low-density a-InGaZnO4 model with ρ = 5.24 g·cm⁻³, O atom (bonded to 2 Ga and 1 Zn; 3.70 Å from the defect) at interstitial H (charge -1; as H on metal; nearest metals Zn at 1.6 Å, Zn at 1.7 Å, In at 3.3 Å, Zn at 3.4 Å and Zn at 3.4 Å) | r²SCAN (remark: such values missed their lab check; a learned potential made the glass; usually not the lowest form at this charge) | ¹⁷O C_Q: 5.34 MHz | asymmetry parameter η of the electric field gradient tensor: 0.63